DFT results

AgBHg2Se4 in No. 82, biaxially strained by -1.6% in the (001) plane
functional: mBJ
computed lowest direct bandgap: 0.689 eV

CsTlCu2Br3Cl in P1, +2.4% biaxial strain in the (001) plane
functional: r²SCAN+D4
computed lowest direct bandgap: 2.922 eV